Computed values

AgPb₂Hg₂O₆ [C2/m]
functional: DFT (r2SCAN)
calculated Eg: 0.00 eV

PNCl2 [P3121]
functional: r²SCAN+D4
formation enthalpy: -0.74 eV per atom
lab value: P4N4Cl8 (phase not stated): formation enthalpy = -259.2 kcal/mol, or -0.7025 eV/atom (relative to white phosphorus)

ThMgSn [I4/mmm]
functional: DFT (PBEsol)
resistivity of a square wire of width 8 nm at 300 K: 36.8 μΩ cm

Cs₂S₃O₆ [C2/c]
functional: r²SCAN+rVV10
net spin moment: 0.00 μB per atom